cubic Hg1 Sr1 (Pm-3m, #221) by PBEsol → DOS near E_F (about ±0.2 eV) 0.639 states/eV per atom, average Fermi velocity 6.293 10⁵ m/s, direction-averaged ω_p 5.167 eV, direction-averaged ρλ 14.55 10⁻¹⁶ Ω m²
orthorhombic Cd4 S1 Se1 Te2 (Pmm2, #25) by PBEsol (remark: doubtful) → DOS near E_F (about ±0.2 eV) 0.246 states/eV per atom